Calculated properties

At the r²SCAN+rVV10 level, the reaction AlH3(NMe3) → AlH3* + NMe3* (AlH3(NMe3) = trihydrido(trimethylamine)aluminium) at a full inhibitor layer of butanethiol (bound by BuSH → C4H9S* + ½ H2; 6.1 per nm²), less one molecule per cell, on Cu (111), bare (1.48 nm² cell) shows a reacting Al–N bond distance at the saddle point of 3.11 angstrom, a reacting Al–Cu bond distance at the saddle point of 2.57 angstrom and a reacting N–Cu bond distance at the saddle point of 5.05 angstrom.